{"compound": "La2YCoSn", "space_group": "P4/mmm", "method": "r2SCAN", "EFG tensor eigenvalue Vzz for La [×10²¹ V/m²]": 23.8, "asymmetry parameter η of the La EFG tensor": 0.61, "size of the La NMR quadrupolar coupling CQ [MHz]": 119, "highest NQR transition frequency for La [MHz]": 24.4, "EFG tensor eigenvalue Vzz for Y [×10²¹ V/m²]": -13.9, "asymmetry parameter η of the Y EFG tensor": 0.00}
{"compound": "Tl3Pb2BiSe6", "space_group": "C2/m", "method": "r²SCAN+rVV10", "(ρλ)_max (worst transport axis) [×10⁻¹⁶ Ω m²]": 25.4}
{"compound": "orthorhombic Ca2Au3Sn", "space_group": "#69", "method": "r2SCAN", "Au–Sn nearest-neighbor distance [angstrom]": 2.70, "Ca–Au nearest-neighbor distance [angstrom]": 3.24}
{"compound": "triclinic ordered CuIn0.5Al0.5Se0.5S1.5", "space_group": "#1", "method": "r2SCAN", "ratio of bulk to shear moduli (K/G)": 2.52, "longitudinal sound velocity [km s⁻¹]": 5.10, "speed of sound (transverse waves) [km s⁻¹]": 2.60, "mean sound speed [km s⁻¹]": 2.91, "Debye temperature (ΘD) [K]": 317, "minimum lattice thermal conductivity [W/mK]": 0.76}